Compound, Symmetry, System, Theory, Remark, Result
monoclinic ordered Hf₀.₇₅Zr₀.₂₅O₂, "Pm, No. 6", "P substituting for O (site 2 of 8), 1-in-16 replacement", GW (G0W0@r2SCAN), doubtful, theoretical max. energy gap near EF 1.492 eV
monoclinic MnFeS₃, "P2₁/m, No. 11", "(010) facet, film 11.3 angstroms in thickness", HSE06, -, magnetic moment 1.11 μ_B/atom
tetragonal NbNi₂Al₅, "I4/mmm, No. 139", "(100) facet, film 9.8 angstroms in thickness", r2SCAN+rVV10, -, theoretical band gap 0.00 eV
tetragonal Zr₂CuAuIn₂, "P-4m2, No. 115", -, r²SCAN, doubtful: two programs disagree under PBEsol, refractive index n (λ = 193 nm) 1.453